- hydrogen-passivated Si(100)-2×1 surface with one hydrogen atom on each dimer atom, etch step (*Si)2(*SiH)Si(NH2) + HCl(g) → (*Si)2SiCl(NH2) + *SiH2 (HCl breaking the Si-Si dimer bond), simulation cell of 1.18 nm²: r²SCAN+rVV10 change in outward dipole moment per cell from the initial surface to the transition state -0.48 e Å, q_Hirshfeld(reacting Cl, TS) -0.24 e, q_Hirshfeld(reacting H, TS) -0.03 e, outward dipole moment of the cell with the products adsorbed, relative to the unreacted surface -0.14 e Å
- Ge(110):H (1 H per top Ge), etch step (*Ge)(*GeH)2GeF + HF(g) → (*Ge)(*GeH)GeF2 + *GeH2 (HF breaking the Ge-Ge chain bond), simulation cell of 1.36 nm²: r²SCAN+rVV10 change in outward dipole moment per cell from the initial surface to the transition state -0.04 e Å, q_Hirshfeld(reacting F, TS) -0.14 e, q_Hirshfeld(reacting H, TS) 0.04 e, outward dipole moment of the cell with the products adsorbed, relative to the unreacted surface -0.06 e Å
- a-SiO2 slab carrying 1.4 free OH per nm² of surface, etch step (*O)SiF3 + HF(g) + H2O(g) → *OH + H2O(g) + SiF4(g) (HF breaking the last Si-O back bond, with H2O as the proton's relay; once the site has reacted with 2 HF), Si site, reactant r(Si-F) = 1.56, 1.57, 1.58 Å and r(Si-O) = 1.59 Å, rupture of the 1.59 Å bond, A_cell = 1.45 nm²: r²SCAN+rVV10 (remark: one patch of a glass that a learned potential made; one site of one small amorphous model; the surface is metastable, as it has a lower form) Δμ_⊥ per cell (outward positive, post-step minus pre-step surface, any gas product gone) 0.27 e Å
- β-Si3N4(0001) with 6.0 NH2 and 6.0 NH per nm², etch step (*N)2(*NH)GeF + HF(g) → (*N)2GeF2···*NH2 (HF adding across the Ge-N back bond (to *NH); Ge in place of the reacting Si atom), 1.50 nm² cell: r²SCAN+rVV10 outward dipole moment of the cell with the products adsorbed, relative to the unreacted surface -0.16 e Å